DFT results

ThGe (Fm-3m) by DFT (r2SCAN) → wavelength of the reflectance dip 570 nm, dip reflectance 40 %
LaRhF7 (P21/c) by DFT (r2SCAN) → occupation n_2p per F atom 5.5, fluorine 2p band centre (filled states only, valence band top at zero) -3.44 eV
Ag5Te4 (I4/m) by DFT (r2SCAN) → electric field gradient (EFG) Vzz at tellurium nuclei -22.4 ×10²¹ V/m², Te quadrupolar asymmetry parameter ηQ 0.90
Y8GeP3S4 (R-3m) by DFT (r2SCAN) → G 60.9 GPa, Young modulus 149 GPa, Poisson's ratio 0.22, mass density 4.65 g/cm3, bulk modulus B 88.6 GPa, universal anisotropy index (5G_V/GR + KV/KR − 6) 0.50
AlMgSm3S7 (P63) by DFT (r2SCAN) → heat of formation -2.06 eV atom⁻¹
Ir3VHf2 (R-3m) by DFT (r2SCAN) → imaginary dielectric function ε2 (interband only) at 3 eV 21, imaginary dielectric function ε2 (interband only) at 5 eV 11
Ir6CrMo (P-6m2) by DFT (r2SCAN) → C11 626 GPa, C12 198 GPa, C13 184 GPa, C33 642 GPa, C44 146 GPa
NbNi14Si (P4/mmm) by DFT (r2SCAN) → 4d-projected local density of states at the Fermi level per eV per niobium atom 0.38, 3d-projected local density of states at the Fermi level per eV per nickel atom 1.14, 3p-projected local density of states at the Fermi level per eV per silicon atom 0.19